DFT results

Ba<sub>3</sub>Sc<sub>2</sub>S<sub>6</sub> in No. 139, on the lattice of Ba3Lu2S6
functional: r²SCAN
min. optical phonon freq. at Γ (imag. as negative): 38.23 cm⁻¹
average electronic part of the relative permittivity: 5.041
zero-frequency electronic refractive index (directional average): 2.245